DFT results

When the (11-20) HgCd2ZnO4 surface [P3m1] (3.5 Å thick film) is calculated with SevenNet-0 (machine-learned potential), the surface energy γ is 0.3 J m⁻².
We ran PET-OMAD-S (machine-learned potential) on GaAlN2 [P3m1] and found that its enthalpy of formation is -1.0 eV per atom.
When the (11-20) SbAs surface [R3m] (10.1 Å thick film) is calculated with DFT-LDA, the surface energy γ is 0.6 J m⁻².
We ran DFT (PBEsol) on a neutral Li interstitial in WCr3O8 [Cmmm] (24-atom cell, from the pure elements) and found that its defect formation energy is -1.5 eV.
We ran r2SCAN meta-GGA on the (110) L10 PtMn surface (10.1 Å thick film) (remark: not the ground state) and found that its average nearest-neighbor distance is 2.671 Å, its separation of the film's two opposite outermost atomic planes is 8.565 Å and its minimum interatomic distance is 2.613 Å.
When an Au-for-Mg substitution (12-fold site) in Mg2In [P-62m] (Au doping level: 16.7%) is calculated with DFT (PBEsol), the electronic DOS in a window of about ±0.4 eV centered on the Fermi energy is 0.368 states/eV per atom.
When a Sn-for-Ga substitution (4-fold site) in RbGa3 [F222] (site fraction 1/18) is calculated with MACE-MPA-0 (machine-learned potential), the energy of substitution is 0.1 eV.
We ran DFT-LDA on a neutral Hf vacancy in HfSnO4 [Cmmm] (24-atom supercell) (remark: doubtful: the moment doesn't fit the electron count, so bands are partly filled on this k-mesh) and found that its total spin moment per cell is 3.737 μ_B and its maximum local spin moment is 0.702 μ_B.
We ran PBE+D3 on the (11-20) InAl2N3 surface [P3m1] (4.9 Å thick film) and found that its ionization energy is 4.9 eV.
When the (001) MoPt2-type VNi2 surface (14.8 Å thick film) is calculated with r2SCAN meta-GGA, the electronic DOS in a window of about ±0.2 eV centered on the Fermi energy is 1.016 states/eV per atom.
We ran PBE+D3(BJ) on a neutral Cu vacancy in CuSn3O4 [Pmm2] (32-atom cell) and found that its electronic DOS in a window of about ±0.4 eV centered on the Fermi energy is 0.245 states/eV per atom.
We ran r2SCAN meta-GGA on SiGe3N4O2 [P1] and found that its electron band mass is 0.37 m₀.
We ran DFT (PBEsol) on the (110) B2 HfCo surface (8.8 Å thick film) (remark: not the ground state; doubtful) and found that its net spin moment is 0.0 μ_B/atom.
When a two-dimensional (2D) nanosheet of Hf2SSeTe2 [Cm] (2L) is calculated with PBE+D3(BJ) (remark: doubtful), the electronic DOS in a window of about ±0.2 eV centered on the Fermi energy is 0.151 states/eV per atom.
When NaLiSeS [P3m1] is calculated with PBE+D3(BJ) (remark: doubtful: it includes the strain energy of another functional's geometry), the enthalpy of formation is -0.9 eV per atom.
We ran r2SCAN meta-GGA on a neutral Ti vacancy (site 1 of 2) in Ti5SiN8 [I-4] (28-atom supercell) and found that its maximum local spin moment is 0.471 μ_B.
When the (0001) surface of rhombohedral Bi [R-3m] (11.6 Å film) is calculated with PBEsol+SOC, the work function Φ is 4.0 eV. Experimentally, Bi (rhombohedral, R-3m) has a work function of 4.4 eV (photoelectric).
When quartz (SiO2) [P3_221] is calculated with RPBE, the computed band gap is 5.9 eV. Experimentally, it has a band gap of 9.0 eV (quartz, approximate).
When neutral S on the W site in WMoSTe3 [P3m1] (vs. pure elements, 24 atoms/cell) is calculated with r2SCAN meta-GGA (remark: doubtful: it includes the strain energy of another functional's geometry), the defect formation energy is 4.6 eV.
We ran DFT (PBE) on a Cu-for-Ni substitution (next to 7 Fe and 5 Ni) in NiFe [Fmmm] (Cu doping level: 25%) and found that its electronic DOS in a window of about ±0.4 eV centered on the Fermi energy is 0.846 states/eV per atom, its degree of spin polarisation around E_F is -37.04 %, its total spin moment per cell is 11.89 μ_B and its maximum local spin moment is 2.615 μ_B.
When a two-dimensional (2D) nanosheet of MoSeTe [P6_3mc] (layer count 1) is calculated with HSEsol (remark: doubtful), the ionization energy is 6.0 eV.
When Lu2Pd2Pb [P4/mbm] is calculated with r2SCAN meta-GGA, the enthalpy of formation is -0.9 eV per atom.
When TiGeSi2N4O2 [P1] is calculated with HSE06 hybrid DFT, the computed band gap is 4.1 eV.
When neutral C in an interstitial position in NbMoRu6 [P4/mmm] (referenced to the elemental phases, 32 atoms per supercell, biaxial ε_∥ = +2% in (001)) is calculated with DFT (PBE), the defect formation energy is -0.9 eV.